DFT results

crystal & symmetry & method & result \\
\hline
Rh$_{3}$LaSb & Imma & DFT-r2SCAN & reflectance (450 nm) 51 %; reflectance (550 nm) 56 %; reflectance (633 nm) 59 %; reflectance (650 nm) 59 % \\
Rh$_{2}$Cr & P6$_{3}$/mmc & DFT-r2SCAN & interband ε2 (3 eV) 21; interband ε2 (5 eV) 7.0 \\
Cu$_{2}$Pd$_{6}$V & C2/m & DFT-r2SCAN & states at the Fermi level 0.65 per eV per atom \\
Rh3Zn2Ge & Cmmm & DFT-r2SCAN & mean Bader basin volume (Rh) 15.9 Å³; mean Bader basin volume (Zn) 10.5 Å³; mean Bader basin volume (Ge) 11.7 Å³ \\
calcium silicon nitride & Pbca & DFT-r2SCAN & energy above hull 14 meV/atom; cohesive energy 5.52 eV/atom; density 3.31 g/cm³ \\
CdNaCs$_{2}$F$_{6}$ & Fm$\bar{3}$m & DFT-r2SCAN & net moment 0.10 μB/atom \\
RbGaPo2 & I4/mcm & r2SCAN+rVV10 shifted to the HSE06 gap & refractive index at long wavelengths 2.86; electronic permittivity 8.21; refractive index at 589 nm 3.70; birefringence at long wavelengths 0.349; birefringence at 589 nm 0.369; onset of direct absorption at 1 per μm 1.98 eV \\
C$_{12}$H$_{12}$FeO$_{6}$ & P2$_{1}$/c & r2SCAN+rVV10 & gap slope with pressure -13.2 meV/GPa; calculated gap slope with log volume 0.25 eV; calculated least direct gap slope with log volume 0.37 eV; log moment slope with log volume -0.07; hydrostatic bulk modulus 18.9 GPa \\
C$_{18}$H$_{14}$Cl$_{2}$OTi & P$\bar{1}$ & DFT-HSE06 & calculated band gap 3.23 eV \\
Cu$_{3}$CsS$_{2}$ & P$\bar{3}$m1 & GW (G0W0@r2SCAN) & quasiparticle weight at valence top 0.70; quasiparticle weight at conduction bottom 0.79 \\
MoVSb$_{4}$ & Cm & DFT-r2SCAN & mean Bader charge (V) 0.92 e; mean Bader charge (Mo) 0.34 e; mean Bader charge (Sb) -0.31 e \\
NiGeSe & P2$_{1}$/c & DFT-r2SCAN & nearest neighbours (Ni–Ge) 2.36 Å; nearest neighbours (Ni–Se) 2.37 Å \\
CdK$_{2}$Br$_{4}$ & P2$_{1}$ & r2SCAN+rVV10 & energy above hull 39 meV/atom; cohesive energy 2.86 eV/atom; density 3.56 g/cm³ \\
PbNiLu & P$\bar{6}$2m & DFT-r2SCAN & wavelength (dip in reflectance) 510 nm; reflectance (dip in reflectance) 46 % \\
NiTeO$_{2}$ & P1 & r2SCAN+U & nearest neighbours (Te–O) 1.91 Å; nearest neighbours (Ni–O) 1.97 Å \\
N$_{2}$H$_{8}$MoF$_{6}$ & P$\bar{3}$m1 & DFT-HSE06 & calculated least direct gap 2.20 eV \\